Relaxed structures from a DFT study of interstitial N at the coincidence interface of C54 TiSi2(001) with Si-terminated 3C-SiC(111)

They can include metastable forms and reference structures, such as a clean host or a free molecule. Learned potentials proposed many of the starting structures, and made any amorphous part.

A slab (C28NSi70Ti21, net moment 1 μB), relaxed in r2SCAN with the first 23 atoms held:
120
Lattice="7.1153 4.1324 0 -7.1577 4.1324 0 0 0 36.32" pbc="T T F"
Si 2.013 2.316 14.02
Si -1.06 2.913 13.993
Si 0.956 5.28 13.977
Si -2.12 5.855 14.02
Si -0.066 8.226 14.012
Si -4.133 3.515 14.056
Si 4.022 4.667 14.057
C -3.802 5.279 14.547
C 0.277 1.771 14.618
C -0.731 4.649 14.614
C -2.76 2.281 14.693
C 5.426 3.492 14.686
C 2.333 4.121 14.692
C 1.263 7.054 14.693
Ti -1.344 1.059 16.422
Si 0.933 2.021 16.514
Si -1.376 4.418 16.481
Ti 0.907 5.341 16.52
Si -3.173 2.805 16.6
Si 2.775 3.618 16.587
Si -6.112 3.726 16.58
Si -1.448 6.82 16.588
Ti -3.806 5.271 16.728
Si 2.005 2.319 6.502
Si -1.057 2.916 6.504
Si -4.112 3.499 6.499
Si 4.035 4.677 6.501
Si 0.969 5.274 6.504
Si -2.089 5.854 6.5
Si -0.063 8.227 6.503
C 0.304 1.733 7.103
C -2.753 2.316 7.102
C 5.397 3.494 7.097
C 2.332 4.092 7.099
C -0.728 4.682 7.11
C -3.79 5.272 7.101
C 1.301 7.046 7.101
Si 0.304 1.729 9.001
Si -2.756 2.318 8.999
Si 5.394 3.498 8.994
Si 2.331 4.09 8.997
Si -0.733 4.683 9.002
Si -3.792 5.273 8.999
Si 1.302 7.044 8.999
C -1.395 1.135 9.616
C 3.695 2.912 9.617
C 0.629 3.503 9.614
C -2.433 4.092 9.619
C -5.487 4.682 9.621
C 2.664 5.857 9.62
C -0.396 6.454 9.614
Si -1.398 1.135 11.506
Si 3.695 2.909 11.51
Si 0.625 3.494 11.5
Si -2.439 4.093 11.511
Si -5.484 4.684 11.516
Si 2.671 5.859 11.511
Si -0.405 6.46 11.501
C 1.986 2.336 12.121
C -1.083 2.905 12.113
C -4.131 3.482 12.143
C 0.964 5.273 12.117
C -2.089 5.87 12.121
C -0.07 8.23 12.126
C 4.029 4.672 12.152
Ti -0.231 3.202 18.561
Si -0.17 0.465 18.715
Si -2.612 1.712 18.68
Ti -4.9 3.176 18.682
Ti 4.453 3.219 18.678
Si 2.185 4.673 18.694
Si -0.288 5.939 18.738
Si 2.099 1.777 18.829
Si -2.56 4.631 18.832
Si -0.261 1.811 20.804
Si -0.189 4.582 20.812
Ti -2.599 3.164 20.85
Ti 2.149 3.231 20.857
Si -4.969 4.565 20.863
Si 4.584 4.579 20.86
Si 2.082 5.946 20.86
Si -2.638 5.968 20.867
Ti -0.246 7.334 20.86
Ti 0.968 1.136 22.973
Si -1.371 2.536 22.978
Si 3.362 2.526 22.981
Si -3.816 3.87 22.978
Si 0.922 3.865 22.983
Si 5.692 3.865 22.984
Ti -1.418 5.26 22.976
Ti 3.332 5.265 22.984
Si 0.977 6.659 22.985
Ti -1.405 1.134 25.099
Si -3.76 2.541 25.107
Si 0.994 2.533 25.106
Si -6.199 3.869 25.104
Si -1.45 3.853 25.108
Si 3.313 3.863 25.102
Ti -3.803 5.263 25.1
Ti 0.954 5.264 25.109
Si -1.404 6.664 25.102
Si -0.192 0.466 27.217
Si -2.634 1.789 27.242
Si 2.141 1.798 27.217
Si -2.573 4.608 27.243
Si 2.181 4.57 27.24
Si -0.275 5.957 27.238
Ti -4.988 3.183 27.268
Ti -0.221 3.215 27.272
Ti 4.533 3.197 27.261
Si -0.387 1.748 29.327
Si -4.821 4.646 29.326
Ti 2.06 3.119 29.362
Ti -2.604 3.198 29.372
Si 4.507 4.665 29.391
Si -0.235 4.759 29.395
Si 2.143 5.772 29.394
Si -2.599 5.864 29.393
Ti -0.157 7.41 29.362
N 0.975 1.13 30.226

A slab (C28Si70Ti21, net moment 1 μB), relaxed in r2SCAN with the first 23 atoms held:
119
Lattice="7.1153 4.1324 0 -7.1577 4.1324 0 0 0 36.32" pbc="T T F"
Si 2.013 2.316 14.02
Si -1.06 2.913 13.993
Si 0.956 5.28 13.977
Si -2.12 5.855 14.02
Si -0.066 8.226 14.012
Si -4.133 3.515 14.056
Si 4.022 4.667 14.057
C -3.802 5.279 14.547
C 0.277 1.771 14.618
C -0.731 4.649 14.614
C -2.76 2.281 14.693
C 5.426 3.492 14.686
C 2.333 4.121 14.692
C 1.263 7.054 14.693
Ti -1.344 1.059 16.422
Si 0.933 2.021 16.514
Si -1.376 4.418 16.481
Ti 0.907 5.341 16.52
Si -3.173 2.805 16.6
Si 2.775 3.618 16.587
Si -6.112 3.726 16.58
Si -1.448 6.82 16.588
Ti -3.806 5.271 16.728
Si 2.005 2.319 6.502
Si -1.058 2.916 6.504
Si -4.112 3.499 6.5
Si 4.034 4.677 6.502
Si 0.968 5.274 6.504
Si -2.089 5.854 6.5
Si -0.063 8.227 6.503
C 0.304 1.733 7.103
C -2.753 2.316 7.102
C 5.396 3.494 7.097
C 2.332 4.092 7.099
C -0.728 4.682 7.11
C -3.79 5.272 7.101
C 1.301 7.046 7.101
Si 0.304 1.729 9.001
Si -2.756 2.318 8.999
Si 5.394 3.498 8.995
Si 2.331 4.09 8.997
Si -0.733 4.683 9.002
Si -3.792 5.273 8.999
Si 1.301 7.044 9
C -1.395 1.135 9.616
C 3.695 2.912 9.617
C 0.629 3.503 9.615
C -2.433 4.092 9.619
C -5.487 4.682 9.621
C 2.664 5.857 9.62
C -0.396 6.454 9.614
Si -1.398 1.135 11.506
Si 3.695 2.909 11.511
Si 0.625 3.494 11.501
Si -2.439 4.093 11.512
Si -5.484 4.684 11.516
Si 2.671 5.859 11.511
Si -0.405 6.46 11.501
C 1.986 2.336 12.121
C -1.083 2.905 12.113
C -4.131 3.482 12.143
C 0.964 5.273 12.117
C -2.089 5.87 12.121
C -0.07 8.23 12.126
C 4.029 4.672 12.152
Ti -0.23 3.202 18.561
Si -0.17 0.466 18.716
Si -2.613 1.712 18.68
Ti -4.9 3.177 18.682
Ti 4.454 3.22 18.677
Si 2.186 4.674 18.694
Si -0.288 5.939 18.738
Si 2.1 1.777 18.828
Si -2.561 4.631 18.832
Si -0.261 1.811 20.804
Si -0.192 4.581 20.81
Ti -2.599 3.164 20.85
Ti 2.149 3.231 20.856
Si -4.971 4.566 20.863
Si 4.583 4.582 20.858
Si 2.085 5.946 20.858
Si -2.639 5.968 20.866
Ti -0.246 7.335 20.86
Ti 0.967 1.136 22.976
Si -1.372 2.534 22.977
Si 3.364 2.524 22.979
Si -3.816 3.87 22.976
Si 0.921 3.863 22.979
Si 5.689 3.867 22.981
Ti -1.418 5.26 22.975
Ti 3.332 5.264 22.983
Si 0.977 6.661 22.98
Ti -1.405 1.132 25.098
Si -3.765 2.539 25.102
Si 0.992 2.541 25.104
Si -6.2 3.859 25.102
Si -1.446 3.855 25.104
Si 3.315 3.858 25.1
Ti -3.804 5.264 25.099
Ti 0.954 5.264 25.098
Si -1.406 6.668 25.1
Si -0.182 0.455 27.225
Si -2.626 1.805 27.228
Si 2.131 1.809 27.226
Si -2.582 4.59 27.228
Si 2.176 4.585 27.224
Si -0.269 5.941 27.224
Ti -4.982 3.198 27.274
Ti -0.227 3.197 27.278
Ti 4.533 3.197 27.267
Si -0.245 1.698 29.361
Ti -2.602 3.197 29.356
Ti 2.15 3.198 29.36
Si -4.961 4.695 29.359
Si -0.211 4.697 29.36
Si 4.551 4.678 29.363
Si 2.116 5.831 29.356
Si -2.644 5.851 29.364
Ti -0.244 7.33 29.359

A slab (C28NSi70Ti21, net moment 7 μB), relaxed in r2SCAN with the first 23 atoms held:
120
Lattice="7.1153 4.1324 0 -7.1577 4.1324 0 0 0 36.32" pbc="T T F"
Si 2.013 2.316 14.02
Si -1.06 2.913 13.993
Si 0.956 5.28 13.977
Si -2.12 5.855 14.02
Si -0.066 8.226 14.012
Si -4.133 3.515 14.056
Si 4.022 4.667 14.057
C -3.802 5.279 14.547
C 0.277 1.771 14.618
C -0.731 4.649 14.614
C -2.76 2.281 14.693
C 5.426 3.492 14.686
C 2.333 4.121 14.692
C 1.263 7.054 14.693
Ti -1.344 1.059 16.422
Si 0.933 2.021 16.514
Si -1.376 4.418 16.481
Ti 0.907 5.341 16.52
Si -3.173 2.805 16.6
Si 2.775 3.618 16.587
Si -6.112 3.726 16.58
Si -1.448 6.82 16.588
Ti -3.806 5.271 16.728
Si 2.005 2.319 6.497
Si -1.055 2.909 6.499
Si -4.116 3.501 6.497
Si 4.033 4.681 6.497
Si 0.972 5.272 6.498
Si -2.091 5.862 6.495
Si -0.061 8.222 6.499
C 0.308 1.728 7.106
C -2.754 2.319 7.103
C 5.396 3.5 7.1
C 2.334 4.09 7.102
C -0.729 4.681 7.101
C -3.789 5.272 7.102
C 1.302 7.042 7.105
Si 0.305 1.728 9.002
Si -2.756 2.32 8.999
Si 5.393 3.5 8.996
Si 2.332 4.089 8.998
Si -0.733 4.682 8.997
Si -3.791 5.273 8.999
Si 1.302 7.042 9.002
C -1.395 1.136 9.617
C 3.696 2.912 9.618
C 0.629 3.503 9.613
C -2.432 4.092 9.618
C -5.486 4.681 9.623
C 2.664 5.856 9.621
C -0.397 6.454 9.613
Si -1.398 1.135 11.507
Si 3.695 2.909 11.511
Si 0.625 3.495 11.499
Si -2.438 4.093 11.511
Si -5.484 4.684 11.517
Si 2.671 5.859 11.512
Si -0.405 6.46 11.5
C 1.986 2.336 12.121
C -1.083 2.905 12.113
C -4.13 3.482 12.143
C 0.964 5.273 12.117
C -2.089 5.87 12.121
C -0.07 8.229 12.125
C 4.029 4.672 12.152
Ti -0.23 3.203 18.561
Si -0.169 0.466 18.716
Si -2.612 1.713 18.681
Ti -4.899 3.178 18.683
Ti 4.453 3.22 18.678
Si 2.185 4.674 18.694
Si -0.287 5.94 18.738
Si 2.1 1.778 18.829
Si -2.56 4.632 18.832
Si -0.261 1.812 20.805
Si -0.189 4.584 20.813
Ti -2.599 3.166 20.851
Ti 2.149 3.232 20.857
Si -4.969 4.567 20.864
Si 4.584 4.581 20.861
Si 2.083 5.947 20.861
Si -2.638 5.97 20.868
Ti -0.245 7.335 20.861
Ti 0.969 1.139 22.974
Si -1.37 2.538 22.98
Si 3.363 2.528 22.982
Si -3.815 3.872 22.979
Si 0.922 3.868 22.985
Si 5.692 3.868 22.985
Ti -1.417 5.262 22.978
Ti 3.333 5.267 22.985
Si 0.978 6.661 22.986
Ti -1.404 1.137 25.101
Si -3.759 2.544 25.109
Si 0.995 2.536 25.108
Si -6.198 3.871 25.106
Si -1.448 3.855 25.11
Si 3.314 3.865 25.104
Ti -3.802 5.265 25.102
Ti 0.955 5.267 25.111
Si -1.403 6.666 25.104
Si -0.191 0.468 27.218
Si -2.633 1.791 27.245
Si 2.142 1.8 27.22
Si -2.572 4.61 27.245
Si 2.183 4.573 27.242
Si -0.273 5.96 27.241
Ti -4.987 3.185 27.27
Ti -0.22 3.217 27.274
Ti 4.534 3.2 27.264
Si -0.385 1.751 29.329
Si -4.82 4.648 29.329
Ti 2.062 3.122 29.365
Ti -2.602 3.201 29.375
Si 4.507 4.667 29.394
Si -0.233 4.762 29.398
Si 2.143 5.776 29.396
Si -2.598 5.866 29.395
Ti -0.156 7.412 29.364
N 0.976 1.133 30.228
